Calculated properties

formula; system; method; largest ∠F–Hf–N [°]
gaseous HfF3(NH2)⁻; doublet, anion of: amidotrifluorohafnium; ωB97X-D3(BJ); 135